Computed values

Calculations on a C atom (in a molecule with no bond to the surface; bonded to 3 H and C; one of 2 alike) of intact adsorbed acetylacetone (enol) on a-SiO2 with OH coverage of 4.1 nm⁻² (surface coverage 0.69 nm⁻²) with HSE06 ΔSCF on r2SCAN+rVV10 geometries (remark: not checked against measurements; one small patch, and a learned potential made the glass; the surface is metastable, as it has a lower form) yield an EB(C 1s) − EB(C 1s of C bonded to 3 H and C in gaseous Hacac, 1.50 Å from its heavy neighbor) of -0.27 eV.